- hafnium zirconium oxide (HfZrO4) in Pc, monoclinic, Si substituting for Hf, N↑ − N↓ equivalent to 1 μB at q = +1 and 0 μB at q = 0: DD-r²SCAN (remark: it has rearranged away from the named sites; such values missed their lab check) vertical emission energy if radiative (electron capture at charge +1) 3.28 eV
- β-Ga2O3 in C2/m, monoclinic, P substituting for O, O site with 4 Ga ligands, mean bond length 2.01 Å, net spin moment 1 μB when the charge is +4 and 0 μB when it is +3: DFT-HSE06 (remark: it has rearranged away from the named sites; one charge is never the lowest (negative U); the same atoms are lower as another defect; an unsure charge correction; such energies were too low in their lab check) vertical emission energy if radiative (electron capture at charge +4) 0.75 eV, vertical photoionization energy (electron release from charge +3) 3.94 eV
- alpha-Al2O3 in R-3c, Mg on Al's site, net spin 2 μB at charge +1 and 1 μB at charge 0: HISS (remark: such values missed their lab check) vertical emission energy if radiative (electron capture at charge +1) 6.81 eV, vertical photoionization energy (hole release from charge +1) 2.64 eV
- HfO2 in Pca21, interstitial O, net spin 0 μB at charge +2 and 1 μB at charge +1, in a metastable form at charge +2: DFT-HSE06 (remark: one charge is never the lowest (negative U); such energies were too low in their lab check) vertical emission energy if radiative (electron capture at charge +2) 1.39 eV, vertical photoionization energy (hole release from charge +2) 4.70 eV